reaction Hf(MeCp)2(CH3)* → Hf(MeCp)(CH3)* + (MeCp)* on Si-terminated HfSi(210) (axes b < c < a) by harmonic transition-state theory on optB88-vdW//rev-vdW-DF2 (remark: the same calculation in rev-vdW-DF2 missed its lab check on barriers) → base-10 logarithm of the forward reaction rate constant in s⁻¹ at 200 °C 9.6, base-10 logarithm of the forward reaction rate constant in s⁻¹ at 300 °C 10.2, base-10 logarithm of the forward reaction rate constant in s⁻¹ at 400 °C 10.6, lg(k_rev/s⁻¹) at 300 °C, site-normalised, unit coverages 6.0
SiF2* dissociation to SiF* and F* on C54-phase TiSi2(131) with mixed Si/Ti termination (indexed with a < b < c) by harmonic transition-state theory on rev-vdW-DF2 (remark: this method missed its lab check on barriers) → base-10 logarithm of the forward reaction rate constant in s⁻¹ at 200 °C 12.3, base-10 logarithm of the forward reaction rate constant in s⁻¹ at 300 °C 12.4, base-10 logarithm of the forward reaction rate constant in s⁻¹ at 400 °C 12.4, lg(k_rev/s⁻¹) at 300 °C, site-normalised, unit coverages 8.8, base-10 logarithm of the reactive sticking coefficient at 300 °C 0.0
reaction Ni(EtCp)2* → Ni(EtCp)* + (EtCp)* on Ni/Si-terminated NiSi(111) precovered with 2.6 Si per nm², 1.54 nm² surface supercell by harmonic transition-state theory on optB88-vdW//rev-vdW-DF2 (remark: the same calculation in rev-vdW-DF2 missed its lab check on clean surfaces' barriers; DFT didn't follow the whole path; may be too fast, as any rise to the separated fragments isn't counted) → base-10 logarithm of the forward reaction rate constant in s⁻¹ at 200 °C -0.7, base-10 logarithm of the forward reaction rate constant in s⁻¹ at 300 °C 1.6, base-10 logarithm of the forward reaction rate constant in s⁻¹ at 400 °C 3.3, base-10 logarithm of the reactive sticking coefficient at 300 °C -2.7
elementary step cyclo[CCH2CH2CCHCH2CHCH]* + O* -> cyclo[CCCH2CH2CCHCH2CH]* + OH* on the Ir(100) surface by harmonic transition-state theory on optB88-vdW//rev-vdW-DF2 (remark: the same calculation in rev-vdW-DF2 missed its lab check on barriers) → log10 of the forward rate constant in s⁻¹ at 200 °C, per site at unit coverages 5.5, log10 of the forward rate constant in s⁻¹ at 300 °C, per site at unit coverages 6.9, log10 of the forward rate constant in s⁻¹ at 400 °C, per site at unit coverages 7.9, lg(k_rev/s⁻¹) at 300 °C, site-normalised, unit coverages 2.6
surface reaction CH3C(CH2)2NH2_ads → CH3C(CH)(CH2)NH2_ads + H_ads on single-crystal Pt(111) by harmonic transition-state theory on RPBE//rev-vdW-DF2 → base-10 logarithm of the forward reaction rate constant in s⁻¹ at 200 °C -0.7, base-10 logarithm of the forward reaction rate constant in s⁻¹ at 300 °C 1.7, base-10 logarithm of the forward reaction rate constant in s⁻¹ at 400 °C 3.4, lg(k_rev/s⁻¹) at 300 °C, site-normalised, unit coverages 7.4
the reaction Ru(cymene)(chd)* → Ru(chd)* + cymene* on Ru(0001) precovered with 3.8 NH per nm², 1.59 nm² cell, chd: 1,3-cyclohexadiene, cymene: p-cymene by harmonic transition-state theory on rev-vdW-DF2 (remark: this method missed its lab check on clean surfaces' barriers; DFT didn't follow the whole path; the saddle is mainly another motion than the bond's breaking; may be too fast, as any rise to the separated fragments isn't counted) → base-10 logarithm of the forward reaction rate constant in s⁻¹ at 200 °C 3.3, base-10 logarithm of the forward reaction rate constant in s⁻¹ at 300 °C 4.9, base-10 logarithm of the forward reaction rate constant in s⁻¹ at 400 °C 6.0
the reaction MoH(Cp)* → MoH* + (Cp)* on Mo/Si-terminated tetragonal MoSi2(110) by harmonic transition-state theory on RPBE//rev-vdW-DF2 (remark: the saddle has no imaginary mode on a rigid slab) → base-10 logarithm of the forward reaction rate constant in s⁻¹ at 200 °C -16.7, base-10 logarithm of the forward reaction rate constant in s⁻¹ at 300 °C -11.4, base-10 logarithm of the forward reaction rate constant in s⁻¹ at 400 °C -7.6, lg(k_rev/s⁻¹) at 300 °C, site-normalised, unit coverages 11.3
reaction Ni(tmeda)Cl2* → NiCl2* + tmeda* on Al/Ni-terminated NiAl(110) precovered with 3.0 CH3CH(CH2)CH3 per nm², 1.64 nm² cell, tmeda: tetramethylethylenediamine by harmonic transition-state theory on rev-vdW-DF2 (remark: this method missed its lab check on clean surfaces' barriers; the path may rise further; only an estimate, as no saddle converged; may be too fast, as any rise to the separated fragments isn't counted) → base-10 logarithm of the forward reaction rate constant in s⁻¹ at 200 °C 5.5, base-10 logarithm of the forward reaction rate constant in s⁻¹ at 300 °C 6.7, base-10 logarithm of the forward reaction rate constant in s⁻¹ at 400 °C 7.5
reaction PtCl2(CO)2* + H* → PtCl(CO)2* + HCl* on Si-terminated PtSi(011) (axes b < a < c) precovered with 2.5 H per nm², 1.58 nm² surface supercell by harmonic transition-state theory on r2SCAN+rVV10//rev-vdW-DF2 (remark: the same calculation in rev-vdW-DF2 missed its lab check on clean surfaces' barriers; a pose with a barely broken bond is lower; an adsorbed state may be short-lived; it may split as it lands; the barrier may be too high, as the path starts above the reactants' lowest state; may be too fast, as any rise to the separated fragments isn't counted) → log10 of the forward rate constant in s⁻¹ at 200 °C, per site at unit coverages 1.0, log10 of the forward rate constant in s⁻¹ at 300 °C, per site at unit coverages 3.1, log10 of the forward rate constant in s⁻¹ at 400 °C, per site at unit coverages 4.6
reaction Rh(EtCp)(cod)* → Rh(cyclo[CH2CH2CHCHCH2CHCHCH])(EtCp)* + H* on Rh(111) precovered with 1.3 (EtCp) per nm², 1.57 nm² cell, cod: 1,5-cyclooctadiene by harmonic transition-state theory on RPBE//rev-vdW-DF2 (remark: may be too fast, as any rise to the separated fragments isn't counted; the reactant is unbound in this method, so this means little) → base-10 logarithm of the forward reaction rate constant in s⁻¹ at 200 °C 0.9, base-10 logarithm of the forward reaction rate constant in s⁻¹ at 300 °C 2.9, base-10 logarithm of the forward reaction rate constant in s⁻¹ at 400 °C 4.4
the reaction MoO2Cl2* → MoO2Cl* + Cl* on Mo(110) precovered with 10.7 O per nm², 1.12 nm² cell by harmonic transition-state theory on r2SCAN+rVV10//rev-vdW-DF2 (remark: the same calculation in rev-vdW-DF2 missed its lab check on clean surfaces' barriers; the layer rearranges into a higher form than its reference, and a lower one may exist; an adsorbed state may be short-lived; it may split as it lands; the layer has a lower arrangement that the search missed; the saddle has no imaginary mode on a rigid slab; DFT didn't follow the whole path; may be too fast, as any rise to the separated fragments isn't counted) → base-10 logarithm of the forward reaction rate constant in s⁻¹ at 200 °C 9.7, base-10 logarithm of the forward reaction rate constant in s⁻¹ at 300 °C 10.2, base-10 logarithm of the forward reaction rate constant in s⁻¹ at 400 °C 10.5
RuCl2(CO)3(a) → RuCl(CO)3(a) + Cl(a) on Al-terminated RuAl(100) predosed to a coverage of 13.0 H atoms/nm², 1.07 nm² surface supercell by harmonic transition-state theory on r2SCAN+rVV10//rev-vdW-DF2 (remark: the same calculation in rev-vdW-DF2 missed its lab check on clean surfaces' barriers; the layer rearranges into a higher form than its reference, and a lower one may exist; it may split as it lands; may be too fast, as any rise to the separated fragments isn't counted) → base-10 logarithm of the forward reaction rate constant in s⁻¹ at 200 °C 7.8, base-10 logarithm of the forward reaction rate constant in s⁻¹ at 300 °C 8.7, base-10 logarithm of the forward reaction rate constant in s⁻¹ at 400 °C 9.2